Calculated properties

formula  case  functional  remark  core-level Hf 4f7/2 binding-energy shift (relative to the substrate's own line) [eV]  initial-state part of the Hf 4f7/2 shift (relative to the substrate's own line) [eV]  final-state (screening) part of the Hf 4f7/2 shift (relative to the substrate's own line) [eV]
hydroxylated monoclinic HfO2(-111), with 2.3 terminal OH and 2.3 bridging OH per nm²  surface Hf atom (bonded to 7 O; 1.8 Å below the adsorbate-free surface's top heavy atom) beside intact adsorbed TaF5, coverage 0.76 per nm²  r2SCAN ΔSCF on r2SCAN+rVV10 geometries  its lab check passed, but had no case like this; partly dissociated, with a bond stretched by over 18%; a bond of the surface opens; less sure for a transition metal in a compound  0.00  -0.12  0.12